DFT results

formula; space group; case; theory; energy at which optical absorption first reaches 10 per micrometre [eV]; reflectance R at λ = 589 nm [%]; n(589 nm); absorption index k at 589 nm; n(193 nm); absorption index k at 193 nm; lab value
Cu2ZnGeS4; Ama2; -2% biaxial strain in the (001) plane; DFT-PBEsol; 1.368; 29.14; 3.101; 0.830; 2.310; 2.104; unstrained Cu2ZnGeS4 (phase not stated): refractive index 2.65 (at 886 nm, at photon energy 1.4 eV)
Ba2AsTaO6; Fm-3m; -; revM11; 8.749; 9.862; 1.916; 0.000; 2.106; 0.000; -
CuAu-ordered copper indium sulfide; P-4m2; -; r²SCANh; 2.371; 23.16; 2.808; 0.340; 2.533; 1.471; CuInS2 (chalcopyrite, I-42d): refractive index 2.6
LiAg2Cl3 (lithium silver chloride); Cmmm; -; DFT-r2SCAN; 4.001; 12.14; 2.070; 0.000; 1.901; 0.666; -